{"formula": "Al2NbRu3", "sg": "Cmmm, orthorhombic", "xc": "PBEsol", "maximum distance from Nb to its first-shell neighbors [Å]": 2.641}
{"formula": "Ta2NbN3", "sg": "Imm2", "xc": "PBEsol", "maximum distance from Nb to its first-shell neighbors [Å]": 2.232}
{"formula": "NbO10Ta3", "sg": "Pm, monoclinic", "case": "under biaxial strain of +1.5% in the (100) plane", "xc": "PBEsol", "maximum distance from Nb to its first-shell neighbors [Å]": 2.249, "out-of-plane strain normal to (100) [%]": -1.058}
{"formula": "Mo2Nb3W2", "sg": "Fmm2, orthorhombic", "case": "under biaxial strain of +2.25% in the (001) plane", "xc": "r2SCAN", "maximum distance from Nb to its first-shell neighbors [Å]": 3.312, "out-of-plane strain normal to (001) [%]": -2.545}
{"formula": "Pb2BiNbO6", "sg": "Amm2", "case": "+1% uniaxial strain along [001]", "xc": "PBE", "maximum distance from Nb to its first-shell neighbors [Å]": 1.922, "average Poisson strain [%]": -0.155}
{"formula": "Nb2O10TaV", "sg": "P1, triclinic", "case": "under biaxial strain of -3% in the (010) plane", "xc": "PBE", "maximum distance from Nb to its first-shell neighbors [Å]": 2.219, "out-of-plane strain normal to (010) [%]": 3.154}
{"formula": "Ge2Nb3Si2Zr", "sg": "Pmm2, orthorhombic", "xc": "PBEsol", "maximum distance from Nb to its first-shell neighbors [Å]": 3.246}
{"formula": "Mo2N8NbTaZr4", "sg": "Fmm2, orthorhombic", "xc": "PBEsol", "maximum distance from Nb to its first-shell neighbors [Å]": 2.200}